CdCu<sub>2</sub>MgO<sub>4</sub> in #65 by SOGGA → electronic density of states near the Fermi level (within about 0.4 eV) 0.390 states/eV per atom
La<sub>5</sub>OSi<sub>3</sub> in #69, S<sub>O</sub> defect, 1 of 4 replaced by r²SCAN+D3(BJ)-ATM (remark: doubtful: the cells may differ in a second way, such as a distortion that only some of them made, so their differences needn't come from the stated change) → electronic density of states near the Fermi level (within about 0.4 eV) 0.745 states/eV per atom
Mg3WRh4 in I4/mmm, neutral Rh vacancy, 32-atom cell by r²SCAN+SOC → electronic density of states near the Fermi level (within about 0.4 eV) 0.409 states/eV per atom
Cu<sub>2</sub>Ga<sub>2</sub>MgSc in #164 by r²SCAN+rVV10+SOC → electronic density of states near the Fermi level (within about 0.4 eV) 0.400 states/eV per atom
Mo<sub>2</sub>NbV<sub>5</sub> in #139, v<sub>V</sub><sup>0</sup> defect (next to 8 V), 32 atoms per supercell by r2SCAN → electronic density of states near the Fermi level (within about 0.4 eV) 1.237 states/eV per atom
Mg<sub>4</sub>Y<sub>5</sub>Zn in #123 by TM → electronic density of states near the Fermi level (within about 0.4 eV) 1.006 states/eV per atom
Au<sub>6</sub>Pd<sub>5</sub> in #12, Cu<sub>Pd</sub> defect (next to 6 Au and 6 Pd), 1 of 15 replaced by HSE12 → electronic density of states near the Fermi level (within about 0.4 eV) 0.292 states/eV per atom
CoFe<sub>3</sub>Ni<sub>3</sub>Pt in #69, Cu<sub>Ni</sub> defect (site 1 of 3), doped with 8.33% copper by optB88-vdW → electronic density of states near the Fermi level (within about 0.4 eV) 0.906 states/eV per atom, spin polarization near E<sub>F</sub> -40.00 %, net spin magnetic moment per cell 46.53 μB, maximum atom-resolved spin moment 2.689 μB
Hf<sub>2</sub>S<sub>8</sub>TaZr in #8 by HSE06+D3(BJ) → electronic density of states near the Fermi level (within about 0.4 eV) 0.210 states/eV per atom
NbW2MoS8 in Imm2, neutral S vacancy (site 2 of 4), 24-atom cell by rVV10 → electronic density of states near the Fermi level (within about 0.4 eV) 0.216 states/eV per atom
Ge<sub>4</sub>NbTa in #12 by r2SCAN → electronic density of states near the Fermi level (within about 0.4 eV) 0.282 states/eV per atom
Ga<sub>2</sub>PdPtZr<sub>2</sub> in #187, Pt<sub>Zr</sub><sup>0</sup> defect, 36 atoms per supercell by r²SCAN+SOC → electronic density of states near the Fermi level (within about 0.4 eV) 0.554 states/eV per atom
In<sub>8</sub>Sn<sub>3</sub> in #12 by HSE06 → electronic density of states near the Fermi level (within about 0.4 eV) 0.406 states/eV per atom
Ti4TaRu in C2/m by PBEsol → electronic density of states near the Fermi level (within about 0.4 eV) 1.197 states/eV per atom
Hf2O in Pnnm, Cl substituting for O, 1 in 8 by PBEsol → electronic density of states near the Fermi level (within about 0.4 eV) 0.363 states/eV per atom
MoS<sub>8</sub>TiV<sub>2</sub> in #25, Pb<sub>V</sub> defect (site 2 of 2), 1 of 4 replaced by rVV10 → electronic density of states near the Fermi level (within about 0.4 eV) 0.531 states/eV per atom, spin polarization near E<sub>F</sub> 21.51 %, net spin magnetic moment per cell 2.523 μB, maximum atom-resolved spin moment 0.947 μB
AlAsGaN in #17, V<sub>Al</sub><sup>0</sup> defect, 32 atoms per supercell by r2SCAN → electronic density of states near the Fermi level (within about 0.4 eV) 0.177 states/eV per atom
AuPt<sub>6</sub>Sn in #123 by HSE06 → electronic density of states near the Fermi level (within about 0.4 eV) 0.706 states/eV per atom
Co<sub>3</sub>IrTe<sub>8</sub> in #12 by r2SCAN → electronic density of states near the Fermi level (within about 0.4 eV) 0.519 states/eV per atom
Ag<sub>4</sub>Ca<sub>2</sub>Ge<sub>3</sub>Sn in #38 by r2SCAN → electronic density of states near the Fermi level (within about 0.4 eV) 0.317 states/eV per atom, energy relative to the composition-weighted average of CaAg<sub>2</sub>Ge<sub>2</sub> and CaAg<sub>2</sub>Sn<sub>2</sub> in their I4/mmm forms 9.221 meV per atom
IrNiV<sub>6</sub> in #200, Co<sub>Ir</sub> defect, 1 of 4 replaced by GAM → electronic density of states near the Fermi level (within about 0.4 eV) 1.150 states/eV per atom
MnAu9Ag2 in P4/mmm by PBEsol (remark: not the ground state) → electronic density of states near the Fermi level (within about 0.4 eV) 0.357 states/eV per atom, spin polarization near E<sub>F</sub> -19.93 %, maximum atom-resolved spin moment 4.166 μB
Ga<sub>2</sub>Hf<sub>6</sub>Ru in #189, Ge<sub>Ga</sub> defect, 1 of 6 replaced by HSE12s → electronic density of states near the Fermi level (within about 0.4 eV) 0.740 states/eV per atom
La<sub>4</sub>PtSSeTe in #74 by r2SCAN → electronic density of states near the Fermi level (within about 0.4 eV) 0.680 states/eV per atom, energy relative to the composition-weighted average of La<sub>4</sub>PtSeS<sub>2</sub> and La<sub>4</sub>PtSeTe<sub>2</sub> in their Imma forms 70.65 meV per atom